Calculated properties

| Crystal | Case | Theory | Remark | 0/-2 CTL referenced to the VBM of amorphous In3GaZn2O8 [eV] |
|---|---|---|---|---|
| Zn on Hf's site near the interface of amorphous HfO2 on amorphous In3GaZn2O8 | 0.9 Å into the amorphous HfO2 from interface 2, at a site bonded to 8 O | TASK | one site in one model; the glass itself may hold the carrier; includes a wider rearrangement of the stack; involves a charge at which the stack's own anions bond to each other; the same calculation in HSE06 missed its lab check | 0.58 |